Calculations on Ir at the Co position in cubic VCo2Ga intermetallic in Fm-3m (with 25% iridium) with optB86b-vdW yield a density of states within about 0.4 eV of the Fermi level of 0.760 states/eV per atom, a spin polarisation near the Fermi level of 48.15 %, a net spin moment of the cell of 4.046 μB and a largest spin moment on one atom of 1.155 μB.
Calculations on tetragonal Sr2CoAuN (strontium cobalt gold nitride) in P4/mmm with r2SCAN yield a density of states within about 0.4 eV of the Fermi level of 0.424 states/eV per atom.
Calculations on a neutral missing C atom in orthorhombic CSiV3 in Pnma (supercell of 40 atoms) with r2SCAN+D3(BJ)-ATM yield a density of states within about 0.4 eV of the Fermi level of 0.601 states/eV per atom.
With HSE06, we obtain for C at the N position (site 4 of 6) in monoclinic TiVW4N6 (titanium vanadium tungsten nitride) in Pm (1 out of 12) a density of states within about 0.4 eV of the Fermi level of 0.317 states/eV per atom.
Calculations on Y at the La position in tetragonal BCo2LaP in I4mm (1 out of 5) with HISS yield a density of states within about 0.4 eV of the Fermi level of 0.306 states/eV per atom.
Calculations on Al at the Ge position in cubic BaAuGe (barium gold germanide) in P2_13 (1 out of 8) with HSE06 yield a density of states within about 0.4 eV of the Fermi level of 0.385 states/eV per atom.
With r2SCAN, we obtain for rhombohedral Pd3C (palladium carbide) in R-3c a density of states within about 0.4 eV of the Fermi level of 0.385 states/eV per atom.
Calculations on tetragonal MgRuAs (magnesium ruthenium arsenide) in P4/nmm with r2SCAN yield a density of states within about 0.4 eV of the Fermi level of 0.455 states/eV per atom.
Calculations on S at the Sb position in tetragonal F2OSb2Sr2Ti2 in I4/mmm (1 out of 8) with PBEsol yield a density of states within about 0.4 eV of the Fermi level of 0.352 states/eV per atom.
With PBEsol, we obtain for orthorhombic La3PdPt3Ga4 intermetallic in Imm2 a density of states within about 0.4 eV of the Fermi level of 0.704 states/eV per atom, a shear modulus (Hill average) of 24.78 GPa, a Young's modulus (Hill average) of 68.76 GPa, a highest zone-centre vibration of the computed cell of 224.4 cm⁻¹, an energy of mixing from La3Pd4Ga4 and La3Pt4Ga4 in the Immm structure of -16.34 meV/atom and a Poisson's ratio (Hill average) of 0.388.
With rMS-RPBEl, we obtain for a neutral Sc-on-Ir antisite in ScIrNiIn in F-43m (32-atom cell) a density of states within about 0.4 eV of the Fermi level of 0.616 states/eV per atom.
Calculations on Ti at the Fe position (next to 4 Fe and 4 Ga) in D03 Fe3Ga (1 out of 24) with r2SCAN (remark: doubtful) yield a density of states within about 0.4 eV of the Fermi level of 0.712 states/eV per atom, a spin polarisation near the Fermi level of -53.38 %, a net spin moment of the cell of 58.2 μB and a largest spin moment on one atom of 2.842 μB.
With HSE06, we obtain for a neutral Ta-on-W antisite (8-fold site) in tetragonal TaW2Mo intermetallic in P4mm (supercell of 32 atoms) a density of states within about 0.4 eV of the Fermi level of 0.364 states/eV per atom.
With r2SCAN, we obtain for Mn substituting for Co (12-fold site) in GdCo9Si2 in I41/amd (1 in 18) a density of states within about 0.4 eV of the Fermi level of 0.906 states/eV per atom, a spin polarisation near the Fermi level of -51.54 %, a net spin moment of the cell of 38.19 μB and a largest spin moment on one atom of 6.663 μB.
Calculations on Sb substituting for Si in Ca3Co4Si4 in I-42m (1 in 12) with PBEsol yield a density of states within about 0.4 eV of the Fermi level of 0.532 states/eV per atom.
With OFR2, we obtain for P at the Se position (6-fold site) in rhombohedral Ba3MgY3Se8 (barium magnesium yttrium selenide) in R-3m (1 out of 16) a density of states within about 0.4 eV of the Fermi level of 0.170 states/eV per atom.
Calculations on Ba substituting for Ti in L12 TiPt3 in Pm-3m (1 in 8) with r2SCAN (remark: doubtful) yield a density of states within about 0.4 eV of the Fermi level of 0.411 states/eV per atom.
Calculations on RhCo5Ni4 in P1 with LDA yield a density of states within about 0.4 eV of the Fermi level of 1.336 states/eV per atom, a spin polarisation near the Fermi level of -45.82 % and a largest spin moment on one atom of 1.659 μB.
With GAM, we obtain for Ag at the Au position in cubic MgScPtAu intermetallic in F-43m (1 out of 16) a density of states within about 0.4 eV of the Fermi level of 0.533 states/eV per atom.
With HSE06, we obtain for a neutral Rh-on-Sb antisite (site 3 of 3) in tetragonal La2Rh3AuSb4 (lanthanum rhodium gold antimonide) in P-4m2 (supercell of 30 atoms) a density of states within about 0.4 eV of the Fermi level of 0.433 states/eV per atom.
Calculations on a neutral O vacancy (next to 2 Co and 1 Ni) in Co3NiO8 in R-3m (24-atom cell) with LDA yield a density of states within about 0.4 eV of the Fermi level of 0.792 states/eV per atom, a spin polarisation near the Fermi level of -20.09 %, a net spin moment of the cell of 2.62 μB and a largest spin moment on one atom of 0.571 μB.
With PBEsol, we obtain for Zn at the Pd position (next to 7 Ge and 1 Pd) in rhombohedral Pd3Ge4 (palladium germanide) in R-3m (1 out of 12) a density of states within about 0.4 eV of the Fermi level of 0.384 states/eV per atom.
Calculations on Ti4AuGa3 in P4/mmm with PBEsol yield a density of states within about 0.4 eV of the Fermi level of 0.799 states/eV per atom.
Calculations on triclinic As5LaSbY5 in P1 with r2SCAN yield a density of states within about 0.4 eV of the Fermi level of 0.099 states/eV per atom and an energy of mixing from LaY5Sb6 and LaY5As6 in the C2/m structure of 17.14 meV/atom.
Calculations on Hf5Co2Au in I4/mcm with LDA yield a density of states within about 0.4 eV of the Fermi level of 1.020 states/eV per atom.
With PBEsol, we obtain for Si at the Al position in cubic WCrFeAl intermetallic in F-43m (1 out of 8) a density of states within about 0.4 eV of the Fermi level of 0.973 states/eV per atom, a spin polarisation near the Fermi level of -35.80 %, a net spin moment of the cell of 6.47 μB and a largest spin moment on one atom of 0.546 μB.
With PBEsol, we obtain for Ge at the In position in tetragonal Mg2HfIn intermetallic in P4/mmm (1 out of 8) a density of states within about 0.4 eV of the Fermi level of 0.434 states/eV per atom.
Calculations on Si substituting for Ga in Zr3Ru4Ga in R-3m (1 in 4) with r2SCAN+SOC yield a density of states within about 0.4 eV of the Fermi level of 0.346 states/eV per atom.
With PBEsol, we obtain for Pb substituting for Pd in TiPd2 in I4/mmm (1 in 18) a density of states within about 0.4 eV of the Fermi level of 0.575 states/eV per atom.
With N12, we obtain for Hg substituting for Au in Sr2Pt3AuSi4 in P-4m2 (1 in 4) a density of states within about 0.4 eV of the Fermi level of 0.410 states/eV per atom.
With r2SCAN, we obtain for tetragonal TiVGe (titanium vanadium germanide) in P4/nmm a density of states within about 0.4 eV of the Fermi level of 0.568 states/eV per atom.
With BEEF-vdW, we obtain for Sr2NiCuAs2 in P-6m2 (remark: doubtful) a density of states within about 0.4 eV of the Fermi level of 0.435 states/eV per atom.